When CsNa2BN2 (I4/mmm, tetragonal) is calculated with hybrid DFT (HSE06), the calculated direct band gap is 3.625 eV.